Task: estimate the TM result for the Mo-Ru-Al compound MoRuAl in I4mm, no. 107.
Answer: resistivity–mean free path product in the basal plane 11.90 10⁻¹⁶ Ω m² and ρ0λ along c 11.85 10⁻¹⁶ Ω m²

Task: estimate the r²SCAN result for AlBiS2 in P2/c.
Answer: unit-cell parameter a 8.439 angstrom, unit-cell edge length b 3.528 angstrom, c-axis lattice parameter 6.092 angstrom, calculated density 5.660 g cm⁻³, average nearest-neighbor distance 2.505 angstrom and lattice angle β of the conventional cell 103.9 deg

Q: What does r²SCAN give for CNZr₄ in Cmmm, no. 65 (biaxially strained by +2% in the (010) plane, cell otherwise fixed)?
A: The D(E) averaged from about 0.2 eV below to about 0.2 eV above EF is 0.542 states/eV per atom, the strain energy is 16.89 meV/atom and the mean in-plane stress σ∥ (positive = tensile) is 7.798 GPa.

Q: What does HSE give for Al₂O₇Si₂ in C2/m, no. 12?
A: The calculated density is 3.448 g cm⁻³, the average nearest-neighbor distance is 1.666 angstrom, the unit-cell parameter a is 5.939 angstrom, the unit-cell edge length b is 8.000 angstrom, the c-axis lattice parameter is 4.626 angstrom and the lattice angle β of the conventional cell is 103.2 deg.
As measured, Al2O7Si2 (metakaolinite) has a density of 2.6 g/cm³ (298 K).

Q: What does r2SCAN+rVV10 give for LaN₂OTa in Pmc2₁, no. 26?
A: The directionally averaged hole effective mass (harmonic mean) is 1.370 m0.

Task: estimate the PET-OMat-S (machine-learned potential) result for CaYAg2Ga4 in Amm2.
Answer: V/N 20.2 Å³ per atom

Q: What does MACE-MPA-0+D3(BJ) (machine-learned potential) give for AgHg₂InSSe₃ in Cm, no. 8?
A: The E_form is -0.30 eV/atom.

Task: estimate the PET-OMat-S (machine-learned potential) result for the Sc-Ni compound ScNi₅ in F4̄3m, no. 216.
Answer: bulk elastic modulus 161 GPa

Q: What does GGA-PBEsol give for GeSi₄Sn in Cm, no. 8?
A: The E_form is 0.06 eV/atom.

Task: estimate the HSE result for the scandium tin selenide Sc₂SnSe₄ in Fd3̄m, no. 227 (same cell size and shape as Sc₂GeSe₄).
Answer: calculated band-gap energy 0.89 eV

Task: estimate the HSE result for AlB₂N₃ in P3m1, no. 156 (under 3 GPa).
Answer: calculated minimum direct energy gap 5.798 eV

Q: What does N12 give for In2AlBAs4 in Amm2 (+2.25% biaxial strain in the (001) plane, other dimensions held)?
A: The strain energy is 10.05 meV/atom and the mean in-plane stress σ∥ (positive = tensile) is 3.165 GPa.

Task: estimate the GGA-PBEsol result for the Pd-Co-Au compound Pd₂CoAu in P4/mmm, no. 123.
Answer: lowest zone-center optical phonon frequency (negative if imaginary) 83.99 1/cm

Q: What does r2SCAN+SOC give for the Ag-Sn-Bi compound Ag₄SnBi in P4/mmm, no. 123?
A: The V/N is 21.0 Å³ per atom.

Q: What does HSE06+D3(BJ) give for CdGa2GeO6 in P-3m1 (on the lattice of CdGa2SnO6)?
A: The calculated band-gap energy is 0.00 eV.

Task: estimate the optB86b-vdW result for the titanium tantalum niobium carbide TiTa₄NbC₆ in P3m1, no. 156.
Answer: V/N 11.0 Å³ per atom